Computed values

cassiterite (tin(IV) oxide), Ni_{Sn}, charge -2, spin 1, about D2h symmetry, nucleus: Sn with 6 O at 2.01 to 2.10 Å, 3.14 Å from the atom with the most spin, mean of 2 alike by HSE (remark: the isotropic part lacks core polarization) -> principal ¹¹⁹Sn hyperfine coupling constant of smallest magnitude 29.7 MHz, intermediate-magnitude principal value of the ¹¹⁹Sn hyperfine tensor 31.5 MHz, largest-magnitude principal value of the ¹¹⁹Sn hyperfine tensor 33.8 MHz